First-principles data

| Formula | Space group | System | Method | Remark | Integrated spin magnetization in the atom's Voronoi volume [electrons] |
|---|---|---|---|---|---|
| elemental silicon | - | thallium at a substitutional site, charge 0, spin 1/2, about C3v symmetry, nucleus: Si with 4 Si at 2.33 to 2.36 Å, 2.33 Å from the atom with the most spin, mean of 3 alike | r²SCAN on HSE06 geometries | probably depends on the cell's size | 0.016 |
| 4H-carborundum | No. 186 | iron on the silicon site, 4H polytype, charge +1, spin 3/2, on the hexagonal site of Si, about C3v symmetry, nucleus: C with 3 Si at 1.89 to 1.91 Å and 1 Fe at 1.95 Å, 1.95 Å from the atom with the most spin, mean of 3 alike | r²SCAN on HSE06 geometries | the ground state is unsure | -0.061 |